With HSE06, we obtain for MgMnO3 (R-3) a heat of formation of -2.17 eV per atom.